We ran r2SCAN meta-GGA on stannite-type Cu2CdSiTe4 and found that its crystal density is 5.764 g/cm3, its mean nearest-neighbour distance is 2.596 Å, its lattice parameter a is 6.149 Å, its c-axis lattice parameter is 11.86 Å and its average distance from the Si site to its 4 nearest neighbors is 2.555 Å. Experiment gives Cu2CdSiTe4 (I-42m) a density of 5.86 g/cm³ (stannite, 300 K, X-ray) and a = 6.101 Å (tetragonal).